Calculated properties

Within DFT-r2SCAN, a Si dangling bond (backed by three Si) with added H near the interface of nitrided SiO2 on Si(001) (1.4 Å into the Si from interface 1) (remark: one site in one model; this method missed its lab check) is found to have a d(Si-H), q = 0 of 1.487 angstrom, a harmonic Si–H stretching wavenumber in charge state 0 of 2196 cm^-1, an anharmonic Si-H stretch wavenumber, charge state 0 of 2129 cm^-1, a harmonic ν(Si-D) at q = 0 of 1580 cm^-1 and an anharmonic Si-D LVM wavenumber, q = 0 of 1545 cm^-1.